DFT results

HfNb7N8 (Pmmm, No. 47) / vdW-DF-C09 / density of states within about 0.4 eV of the Fermi level: 0.460 states/eV per atom
ZrCrN2 (P4/mmm, No. 123) / r²SCAN / energy of formation: -1.36 eV/atom
strontium zirconium oxide (Cm, No. 8) / GGA-PBE / mean electron mass: 1.36 m_e
BiVO2Se2 (P-6m2, No. 187) / LDA (remark: doubtful: it includes the strain energy of another functional's geometry) / energy of formation: -0.77 eV/atom
NbMo3S8 (P-6m2) / PBE+D3(BJ) / volume: 17.6 Å³/atom
orthorhombic disodium chromate / optB88-vdW (remark: doubtful) / mean electron mass: 4.36 m_e
LaSi2TaO8 (I-4m2, No. 119) / r²SCAN / energy of formation: -3.08 eV/atom
TiWO5 (Pmc21) / GGA-PBEsol / lattice constant a: 3.448 Å / lattice constant b: 5.476 Å / lattice constant c: 11.84 Å / density: 4.631 g/cm³ / mean distance to the nearest neighbour: 1.810 Å
ordered Sc0.75Al0.25N (Pm, No. 6), biaxially strained by -1% in the (010) plane / SCAN (remark: doubtful: it includes the strain energy of another functional's geometry) / energy relative to the unstrained cell: 0.151 meV/atom
LiBaLaTeO6 (F-43m, No. 216), 16 GPa / r²SCAN (remark: doubtful) / mean electron mass: 2.68 m_e
IrRhPt6 (P-6m2, No. 187), biaxially strained by -1.2% in the (0001) plane / SevenNet-0 (machine-learned potential) / volume: 15.2 Å³/atom
Ru2Mo (C2/c, No. 15) / r²SCAN / density of states within about 0.2 eV of the Fermi level: 0.816 states/eV per atom
Mo4S5SeTe2 (P3m1) / rev-vdW-DF2 / energy of formation: -0.75 eV/atom
EuGeN2 (P3m1, No. 156), biaxially strained by +1% in the (0001) plane / GGA-PBEsol / mean Fermi velocity: 0.940 10⁵ m/s / largest spin moment on one atom: 6.365 μB / energy relative to the unstrained cell: 0.782 meV/atom / mean in-plane stress, positive in tension: 0.854 GPa
LiAlZr2O6 (P4/mmm, No. 123) / LDA (remark: doubtful) / density of states within about 0.2 eV of the Fermi level: 0.128 states/eV per atom
SrZrRu6Si4 (P6/mmm, No. 191) / GGA-PBEsol / volume: 15.8 Å³/atom